{"compound": "GaAl2AsSb2", "space_group": "P3m1", "method": "LDA", "electron effective mass m* [m0]": 0.12}
{"compound": "GaB4N3As2", "space_group": "R3m", "method": "PET-MAD-S 1.6 (machine-learned potential)", "Voigt–Reuss–Hill shear modulus [GPa]": 42.48, "isotropic Young's modulus in the Voigt–Reuss–Hill (VRH) scheme [GPa]": 118.5, "elastic stiffness coefficient c11 [GPa]": 229.2, "elastic stiffness coefficient c12 [GPa]": 206.8, "elastic stiffness coefficient c13 [GPa]": 87.88, "elastic stiffness coefficient c33 [GPa]": 485.6}
{"compound": "Pb2ZrSnO6", "space_group": "P4/mmm", "method": "AM05", "hole eff. mass (directional harmonic avg.) [m0]": 1.686}
{"compound": "BC2N", "space_group": "P2221", "system": "+2% uniaxial strain along [001], other dimensions held", "method": "GW (G0W0 from PBE)", "calculated band gap [eV]": 3.67, "experimental value": "unstrained BC2N (phase not stated): band gap = 2.0 eV"}
{"compound": "fcc iron", "method": "r²SCAN", "remark": "not the ground state", "N(E) within ~0.2 eV of EF [states/eV per atom]": 0.812, "avg. Fermi velocity vF [10⁵ m/s]": 4.355, "spin polarization around the Fermi energy [%]": -68.32, "highest spin magnetic moment among all atomic sites [μB]": 2.863, "experimental value": "ordered moment = 0.7 μB (γ, for Fe, neutron diffraction)"}
{"compound": "hcp silver", "space_group": "P63/mmc", "system": "+2.4% biaxial strain in the (10-10) plane, other dimensions held", "method": "optB88-vdW", "lowest zone-center optical phonon frequency (negative if imaginary) [cm^-1]": 56.90}
{"compound": "cubic perovskite strontium manganite", "method": "WC", "magnetization M [μB/atom]": 0.00}
{"compound": "NbTiO4", "space_group": "Cmmm", "method": "GGA-PBE", "volume [Å^3/atom]": 11.3}
{"compound": "Ga7AlP3As5", "space_group": "Cm", "system": "-1.5% uniaxial strain along [001]", "method": "GGA-PBE", "calculated minimum vertical band gap [eV]": 0.711}
{"compound": "HgZn2S3", "space_group": "P3m1", "system": "+0.5% biaxial strain in the (0001) plane", "method": "GGA-PBEsol", "volume [Å^3/atom]": 21.3}
{"compound": "alpha-zirconium", "method": "GGA-PBE", "lattice constant a [Å]": 3.232, "lattice constant c [Å]": 5.170, "volumetric mass density [g/cm^3]": 6.477, "mean distance to the closest neighbouring atom [Å]": 3.188, "experimental value": "a = 3.231, c = 5.148 Å (α (hexagonal), 293 K), density = 6.53 g/cm³ (hcp, 298 K, uncertain)"}
{"compound": "TaNbW2C2N2", "space_group": "Pmm2", "system": "+4.5% biaxial strain in the (001) plane", "method": "r²SCAN", "lattice constant a [Å]": 2.988, "cell parameter along the b axis [Å]": 3.068, "lattice constant c [Å]": 9.946, "volumetric mass density [g/cm^3]": 12.63, "mean distance to the closest neighbouring atom [Å]": 2.232, "smallest first-neighbour distance of tantalum [Å]": 2.207}
{"compound": "zinc-blende InP", "space_group": "F-43m", "system": "-0.5% biaxial strain in the (001) plane", "method": "HSE06@PBE", "calculated band gap [eV]": 1.12, "experimental value": "unstrained InP (sphalerite, F-43m): band gap = 1.35 eV (at Γ)"}
{"compound": "ordered Ga0.5Al1.5O3", "space_group": "Cm", "system": "+1% uniaxial strain along [100]", "method": "GGA-PBE", "lattice constant a [Å]": 12.22, "cell parameter along the b axis [Å]": 2.976, "lattice constant c [Å]": 5.706, "volumetric mass density [g/cm^3]": 4.065, "mean distance to the closest neighbouring atom [Å]": 1.812, "smallest first-neighbour distance of oxygen [Å]": 1.774}
{"compound": "Mg3Na2P2S", "space_group": "P4/mmm", "method": "PET-OMAD-S (machine-learned potential)", "lowest zone-center optical phonon frequency (negative if imaginary) [cm^-1]": 95.41}
{"compound": "CsO", "space_group": "Immm", "method": "r²SCAN", "hole eff. mass (directional harmonic avg.) [m0]": 1.723}
{"compound": "Ta2NbBiO10", "space_group": "Amm2", "method": "PET-MAD-S 1.6 (machine-learned potential)", "remark": "without LO-TO splitting", "highest optical phonon frequency at Γ [cm^-1]": 982}
{"compound": "CsRbFCl", "space_group": "P4mm", "system": "+1.5% uniaxial strain along [110]", "method": "vdW-DF-cx", "total energy per atom referenced to zero strain [meV/atom]": 0.893, "uniaxial tensile stress (negative in compression) [GPa]": 0.539}
{"compound": "ordered Hf0.5Ti0.5O2", "space_group": "I-4m2", "system": "at 10 GPa", "method": "GGA-PBE", "remark": "doubtful", "lowest zone-center optical phonon frequency (negative if imaginary) [cm^-1]": -51.61}
{"compound": "CuGeO2", "space_group": "P4/nmm", "system": "at 5 GPa", "method": "GGA-PBE", "volume [Å^3/atom]": 13.8}
{"compound": "Hf2ZrSe6", "system": "two-dimensional (2D) nanosheet, +1.5% biaxial strain in its plane", "method": "SevenNet-l3i5 (machine-learned potential)", "total energy per atom referenced to zero strain [meV/atom]": 4.083, "mean in-plane 2D stress (positive = tensile) [N/m]": 1.024}
{"compound": "Ti2CO2", "space_group": "I-4m2", "system": "+1.2% biaxial strain in the (110) plane", "method": "PBE+D3(BJ)", "lattice constant a [Å]": 3.278, "lattice constant c [Å]": 11.85, "volumetric mass density [g/cm^3]": 3.647, "mean distance to the closest neighbouring atom [Å]": 1.881, "smallest first-neighbour distance of titanium [Å]": 1.841, "largest Ti–ligand distance in the first coordination shell [Å]": 2.042}
{"compound": "InBAsSb", "space_group": "R3m", "method": "GGA-PBE", "volumetric mass density [g/cm^3]": 5.621, "mean distance to the closest neighbouring atom [Å]": 2.296, "lattice constant a [Å]": 4.027, "lattice constant c [Å]": 20.34, "average B-site bond length (4 nearest neighbors) [Å]": 2.345}
{"compound": "HgSn2", "space_group": "Fm-3m", "method": "LDA", "remark": "doubtful", "N(E) within ~0.2 eV of EF [states/eV per atom]": 0.356, "avg. Fermi velocity vF [10⁵ m/s]": 7.349}